At the PBEsol level, AlBN2 (Pmc21) (-2.4% biaxial strain in the (100) plane) shows a min. optical phonon freq. at Γ (imag. as negative) of 254.1 cm^-1, a Tr(κL)/3 at room temperature of 70.57 W/mK and an isotopically pure lattice thermal conductivity κ_pure at room temperature, averaged over x, y and z of 71.56 W/mK.

According to PBEsol, L12 Ni3Si (uniaxial strain ∥ [110]: +2%) has a min. optical phonon freq. at Γ (imag. as negative) of 196.3 cm^-1.

According to PET-OMAD-S (machine-learned potential), AgCuO2 (Pmmm, no. 47) has a min. optical phonon freq. at Γ (imag. as negative) of 98.92 cm^-1.

According to PET-MAD-S 1.6 (machine-learned potential), La2Rh (R-3m, no. 166) (-2.4% biaxial strain in (0001), no Poisson relaxation) has a min. optical phonon freq. at Γ (imag. as negative) of 74.64 cm^-1.